Calculated properties

Compound; Method; Remark; Shortest adsorbate-to-substrate C–Ir bond distance [Å]; Shortest adsorbate-to-substrate I–Ir bond distance [Å]; max. C-H bond length (adsorbate) [Å]; r(C–C) within the adsorbate [Å]; d_C–I of the adsorbed species [Å]
CH2CHI/Ir(111) adsorption system; rev-vdW-DF2; some starts fell apart, so it may be short-lived; 2.07; 2.66; 1.10; 1.42; 2.20